Simulation summary

Q: What does harmonic transition-state theory on r2SCAN+rVV10//rev-vdW-DF2 give for splitting of CCHCHCC* into co-products CHCC* and CHC* on the (101̄5) face of ruthenium (remark: the same calculation in rev-vdW-DF2 missed its lab check on barriers)?
A: The log10(k_f/s⁻¹) at 200 °C is 2.6, the log10(k_f/s⁻¹) at 300 °C is 4.4, the log10(k_f/s⁻¹) at 400 °C is 5.8 and the log10 k_b (s⁻¹ per site, unit coverages) at 300 °C is 1.9.

Task: estimate the transition-state theory on rev-vdW-DF2//r2SCAN+rVV10 result for the reaction GaCH3(g) + H* → GaH(CH3)* (insertion in a surface bond) at a surface Ge atom next to Si on Si(001)-(2×1):H (in-plane supercell area of 2.36 nm²) (remark: not checked against measurements).
Answer: log10(k/s⁻¹) from the adsorbed state at 800 °C 8.8 and log10(k/s⁻¹) from the adsorbed state at 1000 °C 9.3

Task: estimate the PBE0-D3(BJ) result for gaseous [InMe2(SMe)]2.
Answer: d(In-C), centre to ligand 2.152 Å, d_min(In-S), central atom to ligand 2.595 Å, longest In–S coordination distance at the In center 2.607 Å, IAO charge on the central In 0.79 e, net atomic charge of the central indium atom by Bader partitioning 1.26 e and spacing between the two central atoms 3.583 Å

Task: estimate the PBEsol result for the (112̄0)-plane 180° domain wall of wz-CuI (armchair inversion domain boundary) (remark: not checked against measurements; a lower form on the path isn't counted).
Answer: domain-wall energy 19.7 mJ/m² and activation energy per unit area for moving the entire domain wall one step 66.1 mJ/m²

Task: estimate the r2SCAN-D4//ωB97X-D3(BJ) result for the gas-phase ion-pair formation e⁻ + WF4(NH2) → WF4⁺ + NH2⁻ + e⁻ (remark: not checked against measurements).
Answer: reaction threshold energy from thermochemistry at 0 K 11.84 eV

Q: What does RPBE//rev-vdW-DF2 give for Cp adsorbed on Al/Co-terminated CoAl(110) (remark: the same calculation in rev-vdW-DF2 missed its lab check)?
A: The formation energy referenced to gas-phase CH₄ and H₂ is 6.41 eV.

Task: estimate the CCSD(T)//ωB97X-D3(BJ) result for electron-impact ion-pair formation from gas-phase SbO₂F giving SbO₂⁺ and F⁻ (remark: not checked against measurements; a ground state's spin is unsure).
Answer: reaction threshold energy from thermochemistry at 0 K 10.79 eV

Task: estimate the LDA result for zb-Al₀.₇₅Sc₀.₂₅N:In with In on 8.33% of cation sites (relaxed lattice parameters and positions (zero stress), one Al₃₂Sc₁₂In₄N₄₈ SQS, no configurational averaging) (remark: not checked against measurements).
Answer: a-axis length 4.504 Å

Q: What does transition-state theory on HSE06-D3(BJ)//r2SCAN+rVV10 give for the reaction H2Se(g) → SeH* + H* (dissociative adsorption) at two neighbouring rebonded atoms at a step's foot (bare Si and bare Si) on H-covered Si(001)-(2×1) with rebonded SB step edges, apart from the reacting sites (A = 4.73 nm² per surface cell) (remark: r2SCAN+rVV10 missed its lab check on barriers)?
A: The log10 of the gas-surface reaction rate in s⁻¹ per free site at a reactant gas pressure of 1 Torr and 600 °C is 4.5, the log10 of the gas-surface reaction rate in s⁻¹ per free site at a reactant gas pressure of 1 Torr and 800 °C is 4.2, the log10 of the gas-surface reaction rate in s⁻¹ per free site at a reactant gas pressure of 1 Torr and 1000 °C is 4.1, the log10(k/s⁻¹) from the adsorbed state at 400 °C is 11.5, the log10(k/s⁻¹) from the adsorbed state at 600 °C is 11.6 and the log10(k/s⁻¹) from the adsorbed state at 800 °C is 11.6.

Task: estimate the TASK result for oxygen vacancy with incorporated hydrogen near the interface between amorphous Al₂O₃ and the amorphous InGaZnO₄ beneath it (0.4 angstroms inside the Al₂O₃ (amorphous) from interface 2) (remark: one site in one model; shallow levels aren't counted; the passivant doesn't stay bonded at the defect; includes a wider rearrangement of the stack).
Answer: stable defect charge at E_F − E_V = 0, with E_V that of a-InGaZnO₄ 3 e and most stable charge state when E_F lies at the CBM of a-InGaZnO₄ 1 e

Q: What does LAK give for La1 Ru1 Si1 [P4/nmm, No. 129] (r²SCAN geometry)?
A: The a-axis ρ₀λ figure of merit in the constant-mean-free-path approximation is 17.6 ×10⁻¹⁶ Ω m², the ρλ along the c axis at constant λ is 12.6 ×10⁻¹⁶ Ω m² and the ρ×λ figure of merit (constant mean free path, from the isotropic average of the conductivity tensor) is 15.5 ×10⁻¹⁶ Ω m².

Q: What does ωB97M-V//ωB97X-D3(BJ) give for gaseous In(CH2Ph)Cl2 (name: (benzyl)dichloroindium) (remark: not checked against measurements)?
A: The first vertical ionization energy is 8.71 eV, the adiabatic ionization energy is 8.25 eV, the vertical electron affinity (VEA) is 0.44 eV, the AEA is 1.86 eV and the vertical electron detachment energy of the anion is 2.86 eV.